First-principles data

r²SCAN+rVV10 predicts that orthorhombic TiZrHfCo₆Si₆ [Fmm2, no. 42] (remark: doubtful: it includes the strain energy of another functional's geometry) has an enthalpy of formation of -0.68 eV atom⁻¹. rev-vdW-DF2 predicts that monoclinic PtMnSe₃S [Pm, no. 6] (parallel spins) has a magnetization M of 0.45 μ_B/atom. hybrid DFT (HSE06) predicts that K4Cd4As2BiSb [I4mm] has a calculated electronic band gap of 0.55 eV. DFT (r2SCAN) predicts that monoclinic ordered CuTlSi₀.₅Ge₀.₅Se₄ [C2, no. 5] has an effective mass of electrons of 0.12 m_0. DFT (LDA) gives orthorhombic CoMgPI [Pmm2, no. 25] (remark: doubtful: it includes the strain energy of another functional's geometry) an enthalpy of formation of -0.16 eV atom⁻¹. DFT-PBEsol gives tetragonal In₃AgZr₄ [P4/mmm, no. 123] a softest optical mode frequency at q = 0 (negative if unstable) of 57.05 cm⁻¹. DFT-PBEsol gives trigonal TiSc₂As₃ [P3̄m1, no. 164] an enthalpy of formation of -1.24 eV atom⁻¹. DFT-PBEsol predicts that trigonal TaBa₅Sb₃O₁₅ [P3m1, no. 156] has a calculated smallest valence-to-conduction band gap at the same k-point of 1.085 eV. HISS+SOC predicts that W3Si2 [P4/mbm] (+2% biaxial strain in the (001) plane) has a calculated electronic band gap of 0.00 eV. PET-OMat-S (machine-learned potential) gives tetragonal Ni₂PtCo [P4/mmm, no. 123] (remark: without LO-TO splitting) a highest optical phonon frequency at Γ of 239 cm⁻¹. DFT (r2SCAN) gives monoclinic ordered Ba₀.₂Ca₀.₈Te₀.₆Se₀.₄ [Cm, no. 8] ((010) biaxial strain, ε = +2.4%) (remark: doubtful) an effective mass of electrons of 0.40 m_0. DFT-PBEsol gives MgAg2Zn [P4/mmm] an enthalpy of formation of -0.16 eV atom⁻¹. rSCAN gives trigonal Al₂Mg₂S₃Te₂ [P3̄m1, no. 164] (remark: doubtful: it includes the strain energy of another functional's geometry) an enthalpy of formation of -1.18 eV atom⁻¹. optB88-vdW gives Cu3Au-type SnNi₃ ((001) biaxial strain, ε = -1%) (remark: doubtful: the average over energy may be far from the value at the Fermi level itself, and can even change the other way) a density of states within about 0.2 eV of the Fermi energy of 0.719 states/eV per atom. r²SCAN+D3(BJ) gives tetragonal In₂SrO₄ [I4/mmm, no. 139] an enthalpy of formation of -2.13 eV atom⁻¹. r²SCAN+rVV10 predicts that tetragonal NiV₇ [I4/mmm, no. 139] has a mean atomic volume of 12.7 Å^3/atom.